{"compound": "MoReSn2S8", "space_group": "Pmm2", "method": "rev-vdW-DF2", "D(E) averaged from about 0.4 eV below to about 0.4 eV above E_F [states/eV per atom]": 0.331}
{"compound": "titanium molybdenum sulfide (TiMo3S8)", "space_group": "P-6m2, hexagonal", "system": "neutral missing molybdenum atom (site 1 of 2), 36-atom cell", "method": "GFN1-xTB (tight binding)", "D(E) averaged from about 0.4 eV below to about 0.4 eV above E_F [states/eV per atom]": 0.337}
{"compound": "Ta2Se3S", "system": "two-dimensional (2D) nanosheet", "method": "PBEsol", "D(E) averaged from about 0.4 eV below to about 0.4 eV above E_F [states/eV per atom]": 0.602}
{"compound": "TiMo2SiC4", "space_group": "P3m1, trigonal", "system": "neutral missing carbon atom (site 6 of 8), 48-atom cell", "method": "PBEsol", "D(E) averaged from about 0.4 eV below to about 0.4 eV above E_F [states/eV per atom]": 0.481}
{"compound": "Nb4AsP3", "space_group": "Cm, monoclinic", "method": "AM05", "D(E) averaged from about 0.4 eV below to about 0.4 eV above E_F [states/eV per atom]": 0.270}
{"compound": "chromium nickel selenide (CrNiSe2)", "space_group": "P-3m1, trigonal", "system": "substitutional sulfur on the selenium site, 1 in 18", "method": "r2SCAN", "D(E) averaged from about 0.4 eV below to about 0.4 eV above E_F [states/eV per atom]": 0.328, "spin polarisation of the electronic states near the Fermi level [%]": 83.83, "total magnetization of the cell [μB]": 18.01, "maximum spin magnetic moment on a single atom [μB]": 3.036}
{"compound": "hafnium niobium sulfide (Hf3NbS8)", "space_group": "P2/m, monoclinic", "method": "MS2", "D(E) averaged from about 0.4 eV below to about 0.4 eV above E_F [states/eV per atom]": 0.234}
{"compound": "Si4Sn3Ge", "space_group": "P-43m, cubic", "system": "substitutional antimony on the tin site, 8.33% Sb", "method": "r2SCAN", "D(E) averaged from about 0.4 eV below to about 0.4 eV above E_F [states/eV per atom]": 0.229}
{"compound": "ZrGeSi", "space_group": "F222", "method": "r2SCAN+rVV10+SOC", "D(E) averaged from about 0.4 eV below to about 0.4 eV above E_F [states/eV per atom]": 0.322}
{"compound": "Sn2Si4C5Ge", "space_group": "Cm, monoclinic", "system": "substitutional boron on the silicon site (site 3 of 4), 25% B", "method": "PBEsol", "remark": "doubtful", "D(E) averaged from about 0.4 eV below to about 0.4 eV above E_F [states/eV per atom]": 0.070}
{"compound": "strontium palladium arsenide (SrPd2As2)", "space_group": "I4/mmm, tetragonal", "system": "substitutional silver on the palladium site, 25% Ag", "method": "PBEsol", "D(E) averaged from about 0.4 eV below to about 0.4 eV above E_F [states/eV per atom]": 0.351}
{"compound": "titanium molybdenum rhenium sulfide (Ti2MoReS8)", "space_group": "Pmm2, orthorhombic", "method": "revPBE", "D(E) averaged from about 0.4 eV below to about 0.4 eV above E_F [states/eV per atom]": 0.428}
{"compound": "strontium niobium oxide (SrNbO3)", "space_group": "C2/m, monoclinic", "system": "substitutional phosphorus on the oxygen site (4-fold site), 1 in 18", "method": "PBEsol", "D(E) averaged from about 0.4 eV below to about 0.4 eV above E_F [states/eV per atom]": 0.235}
{"compound": "TaNbWSe5S", "space_group": "Cm, monoclinic", "method": "LDA", "remark": "doubtful: the average over energy may be far from the value at the Fermi level itself, and can even change the other way", "D(E) averaged from about 0.4 eV below to about 0.4 eV above E_F [states/eV per atom]": 0.398}
{"compound": "Hf3TiC4", "space_group": "Cmmm", "system": "neutral Hf-on-Ti antisite, 32-atom cell", "method": "PBE", "D(E) averaged from about 0.4 eV below to about 0.4 eV above E_F [states/eV per atom]": 0.151}
{"compound": "TiHfGe2Si2", "space_group": "F222", "method": "PBE", "D(E) averaged from about 0.4 eV below to about 0.4 eV above E_F [states/eV per atom]": 0.355}
{"compound": "AgCuAl6 intermetallic", "space_group": "P4/mmm, tetragonal", "system": "substitutional iron on the copper site, 1 in 4", "method": "PBE", "D(E) averaged from about 0.4 eV below to about 0.4 eV above E_F [states/eV per atom]": 0.404}
{"compound": "hafnium zirconium nitride (HfZr5N6)", "space_group": "Pmmm, orthorhombic", "method": "PBE", "D(E) averaged from about 0.4 eV below to about 0.4 eV above E_F [states/eV per atom]": 0.309}
{"compound": "hP12-tungsten diboride", "system": "substitutional chromium on the tungsten site, 1 in 16", "method": "PBEsol", "D(E) averaged from about 0.4 eV below to about 0.4 eV above E_F [states/eV per atom]": 0.287}
{"compound": "niobium tungsten molybdenum selenide (NbW2MoSe8)", "space_group": "P-6m2, hexagonal", "system": "neutral niobium antisite on the tungsten site, 36-atom cell", "method": "optB88-vdW", "D(E) averaged from about 0.4 eV below to about 0.4 eV above E_F [states/eV per atom]": 0.342}
{"compound": "Ta4C3P", "space_group": "Pm-3m, cubic", "method": "r2SCAN", "D(E) averaged from about 0.4 eV below to about 0.4 eV above E_F [states/eV per atom]": 0.356}
{"compound": "HfZrTaVTe8", "space_group": "P2/m, monoclinic", "method": "PBE+D3(BJ)", "D(E) averaged from about 0.4 eV below to about 0.4 eV above E_F [states/eV per atom]": 0.482, "spin polarisation of the electronic states near the Fermi level [%]": 21.99, "maximum spin magnetic moment on a single atom [μB]": 1.569}
{"compound": "zirconium titanium nitride (ZrTiN2)", "space_group": "R-3m, rhombohedral", "system": "neutral oxygen at an interstitial site, 28-atom cell", "method": "WC", "D(E) averaged from about 0.4 eV below to about 0.4 eV above E_F [states/eV per atom]": 0.335}
{"compound": "TaSiC2", "space_group": "P63mc, hexagonal", "system": "neutral fluorine at an interstitial site, 32-atom cell", "method": "PBEsol", "D(E) averaged from about 0.4 eV below to about 0.4 eV above E_F [states/eV per atom]": 0.328}